According to optB88-vdW//r2SCAN+rVV10, the reaction O-H* + HfCl4 → O-HfCl3* + HCl at a full inhibitor layer of butyl(dimethylamino)dimethylsilane (bound by SiMe2(nBu)(NMe2) + H* → SiC6H15* + C2H7N; 2.1 per nm²) on amorphous SiO2 with 4.1 OH per 100 Å² of surface (surface cell area 1.45 nm²) (remark: not checked against measurements; an unconfirmed saddle; one patch of a glass that a learned potential made; the slab has a lower form) has an ETS relative to the separated reactants of -0.06 eV, an activation barrier from the adsorbed state of 0.83 eV and a ΔE‡ shift of the TS level by the inhibitor (inhibited − uninhibited, best site on each) of 0.63 eV.